Calculated properties

Compound; Space group; Case; Theory; Result
MgZnO2; Pmc21; Zr on Mg's site, an ordered alloy; r²SCAN; QTAIM charge of the Zr atom with the defect in the +2 charge state 2.55 e
β-ZrF4(100) with one added ZrF4 unit; -; added Zr atom (originally bonded to 6 F) carrying 2 Br (the surface has 2 F fewer), lateral cell area of 1.54 nm²; r2SCAN+rVV10; "Bader charge on Zr 2.67 e; Q_Bader(ligands, total) -1.11 e; distance the Zr atom is displaced outwards -0.13 Å; minimum Zr-surface bond length 1.98 Å; residual coordination number of the Zr atom to the surface 4"